First-principles data

Within r²SCAN+rVV10, HCl adsorbate on the clean (101̄0) surface of ruthenium (coverage 1.09 per nm², reacted: split into Cl (on Ru) and H (on Ru), 1 Cl-H bond opened) is found to have a shortest bond from adsorbate Cl to surface Ru of 2.39 Å and a shortest bond from adsorbate H to surface Ru of 1.86 Å.
Within r2SCAN, a Zn atom (bonded to 4 O; 3.67 Å from the defect) at an O vacancy (charge 0; the missing O was bonded to 2 In and 1 Zn; nearest metals Zn at 1.7 Å, In at 1.7 Å, In at 2.1 Å, In at 3.2 Å and In at 3.4 Å) in indium zinc oxide (amorphous, 1 In per 1 Zn) (remark: such values missed their lab check; a learned potential made the glass) is found to have a quadrupole coupling C_Q of ⁶⁷Zn of -23.2 MHz and a field-gradient asymmetry η of 0.75.